Calculated properties

We ran harmonic transition-state theory on optB88-vdW//rev-vdW-DF2 on the reaction Al(CH3CH(CH2)CH3)3* → Al(CH3CH(CH2)CH3)2* + CH3CH(CH2)CH3* on Al-terminated RuAl(100) precovered with 1.9 (EtCp) per nm² (1.61 nm² cell) (remark: the same calculation in rev-vdW-DF2 missed its lab check on clean surfaces' barriers; counts from the reactant's rearranged layer; the top may be too high, as its layer is in a higher form than the reactant's; the search may have missed a lower arrangement of the layer; any barrier to entering the layer is left out; may be too fast, as any rise to the separated fragments isn't counted) and found that its log10 of the unblocked reaction probability per gas-surface encounter at 300 °C (no blocking by the layer) is -2.6.